First-principles data

Formula; Space group; Functional; Calculated E_gap [eV]
Fe3W2Ge; No. 194; r²SCAN+rVV10; 0.00